formula, case, theory, remark, result
elemental silicon, "(N_i–H_i) defect complex, charge 0, C1 symmetry, local vibrational mode: the 3rd highest of 4", PBEsol at r2SCAN's lattice, the structure may be metastable in r2SCAN, vibrational wavenumber in the harmonic approximation using a cell with 64 sites and a single k point 1020 1/cm
α-cristobalite SiO2(101) with 4.9 NH2 per nm², "band of the bend of NH bonded to Hf and Si (one mode per cell) at the reacting site after the step N-H* + HfCl4 → N-HfCl3* + HCl, 1.6 nm² cell", rev-vdW-DF2, such values missed their lab check in r2SCAN+rVV10; one of several forms of this termination; the product may have lower forms, harmonic frequency ω 1091 1/cm